First-principles data

Gd2RuO5 (C2/m) by DFT-r2SCAN → ρ_calc 7.62 g/cm^3, energy above the convex hull of competing phases 28 meV/atom, cohesive energy 6.37 eV/atom
ScAlSiO5 (P21/c, No. 14) by DFT-r2SCAN → ρ_calc 3.30 g/cm^3, energy above the convex hull of competing phases 162 meV/atom, cohesive energy 6.55 eV/atom
LaYSiS5 (P21/c) by r2SCAN+rVV10 → ρ_calc 3.56 g/cm^3, energy above the convex hull of competing phases 33 meV/atom, cohesive energy 5.44 eV/atom
MgPNS2 (P21/c, No. 14) by r2SCAN+rVV10 → ρ_calc 2.53 g/cm^3, energy above the convex hull of competing phases 153 meV/atom, cohesive energy 4.09 eV/atom
Rh32Be15Si17 (Im-3m, No. 229) by DFT-r2SCAN → ρ_calc 8.73 g/cm^3, energy above the convex hull of competing phases 34 meV/atom, cohesive energy 5.67 eV/atom, density of states at the Fermi level 0.32 per eV per atom
Bi2CrSbS6 (P21/m, No. 11) by r2SCAN+rVV10 → ρ_calc 5.55 g/cm^3, energy above the convex hull of competing phases 38 meV/atom, cohesive energy 3.55 eV/atom
Y5B2 (Cmmm, No. 65) by DFT-r2SCAN → ρ_calc 4.49 g/cm^3, energy above the convex hull of competing phases 33 meV/atom, cohesive energy 4.95 eV/atom, density of states at the Fermi level 0.60 per eV per atom
TiW3 (Fm-3m, No. 225) by DFT-r2SCAN → ρ_calc 15.77 g/cm^3, energy above the convex hull of competing phases 35 meV/atom, cohesive energy 7.19 eV/atom, density of states at the Fermi level 0.78 per eV per atom